Calculated properties

| Formula | Method | Remark | Thermodynamic threshold (T = 0 K) [eV] |
|---|---|---|---|
| electron-induced dipolar dissociation of gaseous InH3 into H⁻ and InH2⁺ | r²SCAN-D4//ωB97X-D3(BJ) | not checked against measurements | 9.04 |
| gas-phase dissociative electron attachment e⁻ + Ir(CO)(PMe3) → Ir(PMe3)⁻ + CO | r²SCAN-D4//ωB97X-D3(BJ) | not checked against measurements; includes a large, rough spin-orbit shift; a ground state's spin is unsure | 2.41 |